Simulation summary

formula	symmetry	system	theory	remark	result
Ga_Hf near the a-HfO2/a-In3GaZn2O8 interface	-	site in the amorphous HfO2 film, 5.8 Å off interface 1, CN = 6 (O)	HSE	one site in one model; involves a charge at which the stack's own anions bond to each other; this method missed its lab check	disproportionation energy U_eff for 2 D^q → D^(q+1) + D^(q−1), q = 0 -1.07 eV
(10-10) surface of fluorinated wurtzite-type ZnO, 11.9 F atoms/nm²	-	ligand transfer F* + SiF3Cl → Cl* + SiF4, which hands Cl to a top Zn atom (originally bonded to 4 F and 1 O), cell area 1.34 nm²	r2SCAN+rVV10	not checked against measurements; other bonds change too; the product has a lower form; the surface is metastable, as it has a lower form	overall reaction energy, separated reactants to separated products -0.44 eV; reaction energy of the product desorption step 0.61 eV
Ca/Ti co-substituted wurtzite Al0.67Sc0.33N with cation-site fractions of 4.17% Ca and 4.17% Ti	-	zero external stress, single Al28Sc16Ti2Ca2N48 SQS cell, lowest-lying free (unconstrained) switching path found, 48-f.u. cell	HSE06 on r2SCAN+rVV10 geometries	-	computed energy gap (at the transition state) 2.21 eV
amorphous indium-gallium oxide (1:2 In:Ga)	-	O atom (bonded to 1 In and 2 Ga; 3.08 Å from the defect) at an O vacancy holding two H (charge 0; as two H on metals; the missing O was bonded to 1 In and 2 Ga; nearest metals Ga at 2.0 Å, Ga at 2.2 Å, In at 2.3 Å, Ga at 2.8 Å and Ga at 3.5 Å)	LAK on r2SCAN geometries	such values missed their lab check; a learned potential made the glass; the sign means little, as η is near 1	¹⁷O QCC (C_Q) 2.06 MHz
(2×2)-O/Ru(0001) (0.25 ML, hcp hollow)	-	C atom (in C6H5S; bonded to H and 2 C, and to Ru of the surface; C-C 1.44 to 1.45 Å, C-surface Ru 2.20 Å; one of 3 alike) of reacted PhSH (split into C6H5S (on O and Ru) and H (on Ru)), at a coverage of 0.99/nm²	RPBE ΔSCF on r2SCAN+rVV10 geometries	not checked against measurements; other products may be lower	core-level C 1s binding-energy shift (relative to C bonded to H and 2 C in gaseous PhSH, a mean over 3 such atoms, after adding the adsorbate-free surface's work function) -1.22 eV
diamond cubic Si	Fd-3m	Au on Si's site next to interstitial Li, in its lowest form at each charge	DD-r2SCAN	the spin is unsure	P_min (q = 0), lowest principal value of the elastic dipole tensor Pij (P > 0 for expansion) 2.8 eV; second-largest principal component of the elastic dipole tensor for charge state 0 (positive if the defect expands the lattice) 2.8 eV; largest principal value of the elastic dipole tensor in charge state 0 (positive for lattice expansion) 10.9 eV
hafnium zirconate (HfZrO4)	Pc, #7	substitutional Si impurity at the Hf site adjacent to an O vacancy, C1-symmetry defect of charge -2 at a 3-fold coordinated oxygen site, polar orthorhombic structure with alternating (001) layers of hafnium and zirconium	PBEsol at r2SCAN's lattice	-	mean Si–O distance (defect Si to 2 O neighbours) 1.747 Å
amorphous InGaZnO4 with one O atom replaced by F	-	O site with Ga–O = 1.83 Å and Zn–O = 1.93, 1.96 Å before defect formation	HSE	a learned potential made the glass; not checked against measurements; one site in one model; one of its charges may have a lower form; the ion has left its site, so it's more like an interstitial near a neutral vacancy; includes a lasting rearrangement of the glass	(−/+) level's depth below the conduction band minimum -1.01 eV
diffusion of the interstitial C along the Σ7 (321)[-111] symmetric tilt grain boundary in CsCl-type NiAl	-	-	RPBE	not checked against measurements	migration barrier along [-111] 0.89 eV; migration barrier along [1-45] 1.89 eV; lowest-direction migration energy relative to bulk 0.49 eV; migration barrier in the easiest direction minus the bulk's, plus the segregation energy -0.98 eV
short-circuited Al(110)/Pca2_1-ZrO2(001)/Al(110) heterostructure	-	8 cation planes thick, fcc Al strained to fit the film, abrupt single-domain model, polarization counted from cubic fluorite, polarized from bottom to top, with one O moved from the film's outermost layer into the electrode at the bottom interface, one per 80 Å², neutral cell	r2SCAN+rVV10	this method missed its lab check; the electrode is strained by up to 6.5%; an electrode reconstructed	E(O moved into electrode) − E(O on its original site) 0.90 eV
tantalum(III) nitride (TaN)	Fm-3m, #225	(110) surface plane, 15.5 Å slab, a cut that shares one atomic plane's atoms between the two sides, with N outermost on one side and Ta on the other, reconstructed in a cell of 3.11 × 8.79 Å, on the side cut with Ta outermost, for the N atom 0.34 Å below the outermost atom	r²SCAN	in r2SCAN the structure is unstable, or nearly so, even before it's strained; may depend on the slab's thickness; r2SCAN probably overstates the clean faces' magnetism; the clean faces are a reconstruction, which may need heat to form; the slab may have begun to change phase, so it may depend on the thickness; the slab has begun to turn into another phase	Bader effective charge Q -1.62 e; closest N-Ta contact 1.992 Å
amorphous indium-gallium oxide (1:5 In:Ga)	-	O atom (neighbours Ga at 1.86 Å (which has 4 O), Ga at 1.93 Å (5 O), In at 2.06 Å (5 O); 3.76 Å from the defect) at an O vacancy (charge 0; the missing O was bonded to 3 Ga; nearest metals Ga at 1.5 Å, Ga at 1.6 Å, Ga at 2.3 Å, In at 3.5 Å and Ga at 3.7 Å)	r²SCAN	such values missed their lab check; a learned potential made the glass	¹⁷O QCC (C_Q) 5.07 MHz; electric field gradient asymmetry parameter 0.18
bare (111)-oriented gold surface	-	Si atom (in C3H9Si; bonded to 3 C, and to Au of the surface) of the adsorbed product of the step SiMe3(NMe2) → SiMe3* + NMe2*, at a coverage of 0.86/nm²	RPBE ΔSCF on r2SCAN+rVV10 geometries	not checked against measurements; the real surface's full reconstruction is left out; the product may have lower forms	core-level Si 2p3/2 binding-energy shift (relative to Si bonded to N and 3 C in gaseous SiMe3(NMe2), after adding the adsorbate-free surface's work function) -1.38 eV
the aqueous cleavage of the Si-O bond of Si(OH)3-OGe(OH)3 (a cluster model of SiGe's oxide) by F⁻ with NH4⁺	-	3 further explicit waters, etchant at 1 mol/L, its parts already together, associative path	ωB97M-V/SMD//B3LYP-D4	this method missed its lab check; the change with temperature is unreliable	largest free energy barrier at 80 °C measured from the reactants or any preceding minimum 53.3 kJ mol⁻¹; log10 k (Eyring, per bond, k in s⁻¹, 80 °C, 1 M preassociated etchant) 5.0
the gas-phase abstraction Ta(CH3)3Cl2 + CH3 → Ta(CH2)(CH3)2Cl2 + CH4	-	-	r2SCAN-D4//ωB97X-D3(BJ)	the same calculation in ωB97M-V missed its lab check on transition metals' reaction enthalpies	ΔHr(T = 298 K) -32.7 kJ mol⁻¹
B diffusion along the Rh(111)/Al-terminated α-Al2O3(0001) coincidence interface	-	lattices matched 3:1 by surface cells, in-plane rotation 30°, Al2O3 lattice strained to fit by -2.2% and -2.2%	GGA-PBEsol	the same calculation in r2SCAN missed its lab check; an idealized interface; the cell's two interfaces act on each other across the thin layer	total activation energy for diffusion along [-101] 1.48 eV; total activation energy for diffusion along [1-21] 1.48 eV